Calculated properties

Ni3In2S2 (R-3m), spin-orbit: if heavy by r²SCAN → minimum over directions of the phonon-limited resistivity ρ at 300 K (r2SCAN, with SOC correction if any) 20.24 uOhm cm, ratio of worst-direction to best-direction resistivity in r2SCAN, after any SOC correction 2.27, phonon contribution to the resistivity at 77 K from Ziman's formula with the r2SCAN functional and any spin-orbit coupling (SOC) correction 3.69 uOhm cm, temperature coefficient of the phonon-limited resistivity at 300 K (r2SCAN, with any spin-orbit correction) 0.378 % per K, Drude relaxation time at 300 K (r2SCAN, with any spin-orbit correction) 18.6 fs, plasma energy ħω_p (r2SCAN) 3.25 eV
cubic Cu7 Ni1 (Fm-3m) by r²SCAN → minimum over directions of the phonon-limited resistivity ρ at 300 K (r2SCAN, with SOC correction if any) 2.78 uOhm cm
cubic Be2 Cu1 Ni1 (Fm-3m), spin-orbit: if heavy by r²SCAN → minimum over directions of the phonon-limited resistivity ρ at 300 K (r2SCAN, with SOC correction if any) 5.33 uOhm cm, ratio of worst-direction to best-direction resistivity in r2SCAN, after any SOC correction 1.00, phonon contribution to the resistivity at 77 K from Ziman's formula with the r2SCAN functional and any spin-orbit coupling (SOC) correction 0.60 uOhm cm, temperature coefficient of the phonon-limited resistivity at 300 K (r2SCAN, with any spin-orbit correction) 0.412 % per K, Drude relaxation time at 300 K (r2SCAN, with any spin-orbit correction) 12.5 fs, plasma frequency ωp (r²SCAN, with any spin-orbit correction) 8.56 eV
tetragonal N4 O1 Ti8 (P-4m2) by r²SCAN → minimum over directions of the phonon-limited resistivity ρ at 300 K (r2SCAN, with SOC correction if any) 77.50 uOhm cm